1. ZrCoNiCu (Pmmm): LDA mean atomic volume 12.5 Å^3/atom
2. TlGaSSe (P3m1), +0.75% strain applied along the [1-100] axis: B1WC (remark: doubtful: the step to a band edge, which was taken from another method's bands, may not hold here) computed energy band gap 0.89 eV
3. Ti3SnO8 (P2), +1.5% strain applied along the [100] axis: SCAN+rVV10 computed energy band gap 2.82 eV
4. SiC (P3m1), biaxial ε∥ = -2%, (11-20) plane: revTPSS electron effective mass m* 0.34 m_e; vs measured: unstrained SiC (phase not stated): electron mass = 0.6 m_e (mean value)